First-principles data

r2SCAN run on BeLi2Cl4 (Pnma) finished: calculated electronic band gap = 7.20 eV
HSE06+D3 run on GaHg2LiS4 (I-42m) finished: calculated electronic band gap = 2.09 eV